Computed values

Within r2SCAN+rVV10, Mo(110) with one in four surface atoms substituted by Ge (remark: the added element's arrangement is assumed) is found to have a first moment of the d-projected DOS of top-layer Mo, relative to the Fermi level of -0.21 eV.
Within r2SCAN+rVV10, Ta(110) with one in four surface atoms substituted by Mo (remark: the added element's arrangement is assumed) is found to have a first moment of the d-projected DOS of top-layer Mo, relative to the Fermi level of 0.37 eV and a first moment of the d-projected DOS of top-layer Ta, relative to the Fermi level of 1.15 eV.